| formula | symmetry | system | method | mean isomer shift δ with respect to InSb [mm/s] |
|---|---|---|---|---|
| triclinic SbOF$_3$ | P$\bar{1}$, #2 | Sb-121 Mossbauer data | r²SCAN+rVV10 | 8.79 |
| tetragonal Zr$_2$ZnSb$_3$ | P$\bar{4}$m2, #115 | Sb-121 Mossbauer data | r2SCAN | 0.62 |
| Sr2Pd3AuSb4 | P-4m2 | 121Sb Mössbauer spectrum | r2SCAN | 0.08 |
| tetragonal Zr$_2$PdSb$_3$ | P$\bar{4}$m2, #115 | Sb-121 Mossbauer data | r2SCAN | 0.61 |
| orthorhombic CuSbOSe | Pmc2$_1$, #26 | Sb-121 Mossbauer data | r2SCAN | -5.91 |
| tetragonal ordered SrPd$_2$Sb$_{1.5}$As$_{0.5}$ | P$\bar{4}$m2, #115 | Sb-121 Mossbauer data | r2SCAN | 0.78 |
| tetragonal Ca$_5$Sb$_3$F | I4/mcm, #140 | Sb-121 Mossbauer data | r²SCAN+rVV10 | 1.51 |
| FeIrSb6 | #12 | 121Sb Mössbauer parameters | r²SCAN+rVV10 | -0.31 |
| orthorhombic AgSbOS | Pbcm, #57 | Sb-121 Mossbauer data | r2SCAN | -6.06 |
| triclinic Re$_2$Sb$_4$O$_{13}$ | P$\bar{1}$, #2 | Sb-121 Mossbauer data | r²SCAN+rVV10 | -5.17 |
| monoclinic ordered Rb$_{1.5}$K$_{0.5}$AuSb | Pm, #6 | Sb-121 Mossbauer data | r²SCAN+rVV10 | 1.01 |
| orthorhombic SrSb$_2$ | Cmm2, #35 | Sb-121 Mossbauer data | r²SCAN+rVV10 | -1.09 |